Simulation summary

HSE06 hybrid DFT gives an O vacancy with added 2 H near the interface of SiO2 on Si0.75Ge0.25(001) strained to Si (0.3 angstroms inside the Si0.75Ge0.25 from interface 1) (remark: one site in one model; one charge is only metastable; this method missed its lab check) a transition level above valence band of Si0.75Ge0.25 (+2/0) of -0.83 eV and a transition level above valence band of Si0.75Ge0.25 (+1/0) of -1.99 eV.